{"formula": "a-InZnO (In:Zn = 1:1)", "case": "Zn atom (bonded to 4 O at 1.92 to 2.11 Å), melt-quench model no. 1, without defects", "xc": "HSE06 on r²SCAN geometries", "remark": "such values missed their lab check; a learned potential made the glass", "C_Q (e²qQ/h) of ⁶⁷Zn [MHz]": 24.6}
{"formula": "amorphous multicomponent oxide with In, Ga and Zn cations in a mole ratio of 1:3:6", "case": "Zn atom (neighbours O at 1.96, 2.03, 2.21 and 2.27 Å; H at 1.63 Å; nearest metal Ga at 3.06 Å; 1.63 Å from the defect) at interstitial H (charge -1; as H on metal; nearest metals Zn at 1.6 Å, Zn at 1.7 Å, Ga at 2.3 Å, Zn at 2.8 Å and In at 3.1 Å)", "xc": "HSE06 on r²SCAN geometries", "remark": "such values missed their lab check; a learned potential made the glass; usually not the lowest form at this charge", "C_Q (e²qQ/h) of ⁶⁷Zn [MHz]": 15.8, "electric-field-gradient (EFG) asymmetry η": 0.75}
{"formula": "amorphous InGaZnO4 with a low mass density of 5.53 g cm⁻³", "case": "Zn atom (bonded to 4 O; 3.55 Å from the defect) at an O vacancy holding one H (charge +1; as H on metal; the missing O was bonded to 3 In and 1 Zn; nearest metals In at 1.8 Å, In at 2.5 Å, In at 2.8 Å, In at 2.9 Å and Zn at 3.0 Å)", "xc": "HSE06 on r²SCAN geometries", "remark": "such values missed their lab check; a learned potential made the glass", "C_Q (e²qQ/h) of ⁶⁷Zn [MHz]": -22.6}
{"formula": "amorphous multicomponent oxide with In, Ga and Zn cations in a mole ratio of 1:2:1", "case": "Zn atom (bonded to 4 O; 3.55 Å from the defect) at an O vacancy holding one H (charge +1; as H on metal; the missing O was bonded to 1 In, 1 Ga and 1 Zn; nearest metals Ga at 1.8 Å, In at 2.1 Å, Zn at 2.5 Å, Ga at 2.8 Å and Zn at 3.4 Å)", "xc": "HSE06 on r²SCAN geometries", "remark": "such values missed their lab check; a learned potential made the glass", "C_Q (e²qQ/h) of ⁶⁷Zn [MHz]": 29.3}